Computed values

CrRh2 [P6_3/mmc], +2% equibiaxial strain in (11-20)
functional: PBEsol+DMFT
highest long-lived on-site d-electron moment in the paramagnetic (PM) phase: 0.384 μ_B
maximum short-time (τ = 0) d-shell moment: 2.130 μ_B
m*/m_band: 1.301

NiTe [Cmcm]
functional: r2SCAN
electron-phonon coupling parameter: 0.277
electron mean free path at 300 K: 9.409 nm

ZnGa2SnAs4 [I-42m]
functional: r²SCAN0
calculated direct band gap: 1.765 eV

Zn4S3Se [R3m]
functional: MN15
calculated direct band gap: 4.095 eV

Ta3Sn [Pm-3n]
functional: HSE12s
calculated band gap: 0.00 eV
measured: band gap = 0 eV (A15, a metal, no gap)

Hf2TaTi3N6 [R32]
functional: SevenNet-l3i5 (machine-learned potential)
Voigt–Reuss–Hill shear modulus: 129.0 GPa
polycrystalline Young's modulus (Hill): 338.5 GPa
C11: 498.9 GPa
C12: 211.1 GPa
C13: 187.7 GPa
C33: 532.5 GPa

cubic Tl2SiF6
functional: LDA
volume per atom: 15.1 Å³/atom

SrVF6 [R-3m], +2% (11-20) biaxial strain, out-of-plane dimension fixed
functional: PBEsol
net magnetic moment μ: 0.12 μB/atom

BaAuSn [P63/mmc]
functional: r2SCAN
volume per atom: 32.1 Å³/atom

CaY2Te3 [P-3m1]
functional: PBEsol
ΔHf: -1.48 eV atom⁻¹

Zr2SSeTe2 [P3m1], +1.6% strain along [11-20], no Poisson relaxation
functional: LDA
electronic density of states near the Fermi level (within about 0.2 eV): 0.433 states/eV per atom

InAlP2 [P-4m2], +1% equibiaxial strain in (001)
functional: PBEsol
E(ε) − E(0): 1.444 meV/atom
mean in-plane stress σ∥ (positive = tensile): 1.024 GPa